Task: estimate the DFT-HSE06 result for the (001) surface plane of TaGe (P213, cubic) (7.6 Å film).
Answer: density of states within about 0.2 eV of the Fermi energy 0.347 states/eV per atom

Task: estimate the DFT-r2SCAN result for a neutral strontium vacancy (V_Sr) in BiSrBS4 (P-1, triclinic) (28-atom cell).
Answer: mean radial displacement of the defect's first coordination shell (positive outward) 0.010 Å and maximum atomic displacement in the host lattice 0.899 Å

Q: What does DFT-r2SCAN give for F substituting for O (5-fold site) in Li2SrTa2O7 (I4/mmm) (1 in 14)?
A: The cell parameter a is 3.969 Å, the length of lattice vector c is 17.88 Å, the average distance from the dopant site to its 5 nearest neighbors is 2.099 Å and the ΔV/V (per-atom volumes) is -0.582 %.

Task: estimate the DFT-HSE06 result for the (010) surface plane of Zn5Pt6Zr (Cmmm, orthorhombic) (12.0 Å film).
Answer: density of states within about 0.2 eV of the Fermi energy 0.357 states/eV per atom

Task: estimate the DFT-r2SCAN result for neutral antisite copper on the nickel sublattice (Cu_Ni) in Cu5Ni (Amm2, orthorhombic) (36-atom cell).
Answer: mean radial displacement of the defect's first coordination shell (positive outward) 0.011 Å and maximum atomic displacement in the host lattice 0.013 Å

Q: What does BEEF-vdW give for a (010) thin film of PbO2 (about 15 Å thick, with S for the outermost O)?
A: The WF is 6.4 eV.

Q: What does DFT-r2SCAN give for a neutral tungsten vacancy (V_W) in PtIr9W2 (P4/mmm, tetragonal) (48-atom cell)?
A: The density of states within about 0.4 eV of the Fermi energy is 0.725 states/eV per atom.

Q: What does TPSS give for a neutral hydrogen interstitial (H_i) in ReSSe (I-4m2, tetragonal) (24-atom cell) (remark: doubtful)?
A: The total spin moment per cell is 0.000 μB and the largest local magnetic moment (spin contribution) is 0.000 μB.